Formula & System & Theory & Remark & Si 2p core-level binding-energy shift ΔE$_{B}$ from the average peak position inside the pristine silicon [eV] & Silicon 2p chemical shift excluding final-state screening, referred to the average photoemission line inside the Si without the defect [eV] & ΔBE(Si 2p), final-state term, w.r.t. mean line inside defect-free Si [eV] \\
\hline
SiO$_{2}$/Si(001) & Si atom (bonded to 3 O at 1.64 to 1.66 Å and 1 Si at 2.32 Å; 1.4 Å from the defect's centre; 4.1 Å into the amorphous SiO2 from the interface) at an O vacancy (charge 0; 5.3 Å into the amorphous SiO2 from the interface) in a stack & PBEsol ΔSCF on HSE06 geometries & atoms' shifts narrowly missed their lab check; one small model of the interface; the frozen core made Si's shifts 12% too large in test molecules; includes this model's interface dipole & 3.09 & 1.16 & 1.93 \\